a-Si3N4 with an areal density of 4.3 per nm² for NH2 and 4.3 per nm² for NH, reaction Mo(CO)6 → MoC6O6(NH2)* (in which the surface's Si-N bond parts, with what it took from the surface in brackets) at a full inhibitor layer of butanoic acid (bound by nPrCOOH + NH2* → C4H7O2* + NH3; 4.3 per nm²), lateral cell area: 1.16 nm² / r2SCAN+rVV10 (remark: an unconfirmed saddle; one patch of a glass that a learned potential made; the slab has a lower form) / reacting O-Si distance at the transition state: 2.08 Å / reacting C-N distance at the transition state: 1.46 Å / reacting Si-N distance at the transition state: 2.03 Å